tetragonal SrB₂C₂ in I4/mcm, No. 140 by HSE06 hybrid DFT -> harmonic average of the effective mass of holes over crystal directions 0.489 m_e, Hill-averaged shear modulus GH 98.41 GPa, Hill Young's modulus EH 237.8 GPa, elastic stiffness constant C11 390.3 GPa, elastic stiffness constant C12 199.5 GPa, elastic stiffness constant C13 21.48 GPa
monoclinic Mg₃Al₂SiO₈ in Cm, No. 8 by r2SCAN meta-GGA -> harmonic average of the effective mass of holes over crystal directions 3.453 m_e